intermetallic Co3Ga, (100) surface slab, thickness t ≈ 7 Å by DFT-HSE06 => work function 4.23 eV
intermetallic MgRhPtAl (F-43m) by DFT-r2SCAN => cell parameter a 6.098 Å
Co11Pb5 (Pm-3m) by SevenNet-0 (machine-learned potential) => volume 14.8 A^3/atom
intermetallic Y2Co3Rh (R-3m) by MACE-MPA-0 (machine-learned potential) (remark: not the ground state) => formation energy -0.34 eV atom⁻¹
Cd4BeSe4S (I-4) by DFT-r2SCAN => incompressibility 58 GPa
Ca3Co4Ga2 (C2/m), (110) surface, 7.6 Å film by DFT-HSE06 (remark: doubtful: it includes the strain energy of another functional's geometry) => γ_surf 0.98 J/m^2
tetragonal Nb4N3, substitutional hafnium on the niobium site (HfNb) (5-fold site), 1 out of 20 by DFT-PBEsol => substitution energy -1.07 eV
Ti4InSnC2 (titanium indium tin carbide) (P-6m2), (11-20) face, t_film = 4.7 Å by DFT-r2SCAN => average distance from each atom to its closest neighbor 2.248 Å, extent of the slab's atomic coordinates along the surface normal 3.204 Å, minimum distance between any two atoms 2.002 Å